{"compound": "Ba3IrO9Sc2", "space_group": "P-3m1", "method": "r2SCAN", "volumetric mass density [g cm⁻³]": 6.41, "decomposition energy ΔEd (compound minus competing phases) [meV/atom]": 39, "cohesive energy of the solid [eV per atom]": 5.95}
{"compound": "NiP4Pd", "space_group": "P-1", "method": "r2SCAN+rVV10", "volumetric mass density [g cm⁻³]": 5.13, "decomposition energy ΔEd (compound minus competing phases) [meV/atom]": 27, "cohesive energy of the solid [eV per atom]": 4.37}
{"compound": "CsGa11Sb12", "space_group": "C2", "method": "r2SCAN+rVV10", "volumetric mass density [g cm⁻³]": 5.47, "decomposition energy ΔEd (compound minus competing phases) [meV/atom]": 10, "cohesive energy of the solid [eV per atom]": 3.05}
{"compound": "ScZr2C3", "space_group": "P-3m1", "method": "r2SCAN", "volumetric mass density [g cm⁻³]": 5.61, "decomposition energy ΔEd (compound minus competing phases) [meV/atom]": 84, "cohesive energy of the solid [eV per atom]": 7.16, "DOS at the Fermi level [per eV per atom]": 0.34}
{"compound": "3R delafossite CuO2Y", "method": "r2SCAN+U", "volumetric mass density [g cm⁻³]": 4.99, "decomposition energy ΔEd (compound minus competing phases) [meV/atom]": 16}
{"compound": "Ir2Pt2TiWZn2", "space_group": "P-4m2", "method": "r2SCAN", "volumetric mass density [g cm⁻³]": 16.26, "decomposition energy ΔEd (compound minus competing phases) [meV/atom]": 122, "cohesive energy of the solid [eV per atom]": 5.69, "DOS at the Fermi level [per eV per atom]": 0.37}
{"compound": "BaOs3ReSi4", "space_group": "Cm", "method": "BEEF-vdW", "volumetric mass density [g cm⁻³]": 10.44, "decomposition energy ΔEd (compound minus competing phases) [meV/atom]": 96, "DOS at the Fermi level [per eV per atom]": 0.50}
{"compound": "AsLaO6Si", "space_group": "P-6c2", "method": "r2SCAN", "volumetric mass density [g cm⁻³]": 5.35, "decomposition energy ΔEd (compound minus competing phases) [meV/atom]": 88, "cohesive energy of the solid [eV per atom]": 5.83}
{"compound": "α-cristobalite GeO2", "method": "r2SCAN", "volumetric mass density [g cm⁻³]": 3.94, "decomposition energy ΔEd (compound minus competing phases) [meV/atom]": 72, "cohesive energy of the solid [eV per atom]": 4.93, "observed": "GeO2 (phase not stated): density 4.228 g/cm³ (298 K); GeO2 (rutile, P42/mnm): cohesive energy 340.9 kcal/mol"}
{"compound": "GeC3F", "space_group": "P-3m1", "method": "r2SCAN", "volumetric mass density [g cm⁻³]": 2.72, "decomposition energy ΔEd (compound minus competing phases) [meV/atom]": 88, "cohesive energy of the solid [eV per atom]": 6.08, "DOS at the Fermi level [per eV per atom]": 0.06}
{"compound": "AlLaO6Te", "space_group": "P312", "method": "r2SCAN", "volumetric mass density [g cm⁻³]": 5.54, "decomposition energy ΔEd (compound minus competing phases) [meV/atom]": -25, "cohesive energy of the solid [eV per atom]": 5.57}
{"compound": "Hf7O16Sr2", "space_group": "R-3", "method": "r2SCAN", "volumetric mass density [g cm⁻³]": 8.92, "decomposition energy ΔEd (compound minus competing phases) [meV/atom]": 4, "cohesive energy of the solid [eV per atom]": 7.48}
{"compound": "ordered CsMg0.5Cd0.5Br3", "space_group": "Fm-3m", "method": "r2SCAN+rVV10", "volumetric mass density [g cm⁻³]": 4.60, "decomposition energy ΔEd (compound minus competing phases) [meV/atom]": 26, "cohesive energy of the solid [eV per atom]": 3.04}
{"compound": "InNNb2", "space_group": "P63/mmc", "method": "r2SCAN", "volumetric mass density [g cm⁻³]": 8.40, "decomposition energy ΔEd (compound minus competing phases) [meV/atom]": 116, "cohesive energy of the solid [eV per atom]": 5.69, "DOS at the Fermi level [per eV per atom]": 0.46}
{"compound": "BiTl", "space_group": "I41/amd", "method": "r2SCAN+rVV10", "volumetric mass density [g cm⁻³]": 11.22, "cohesive energy of the solid [eV per atom]": 2.42, "DOS at the Fermi level [per eV per atom]": 0.481}
{"compound": "AuO3Sr2", "space_group": "C2/m", "method": "r2SCAN+rVV10", "volumetric mass density [g cm⁻³]": 7.33, "decomposition energy ΔEd (compound minus competing phases) [meV/atom]": 57, "cohesive energy of the solid [eV per atom]": 4.84}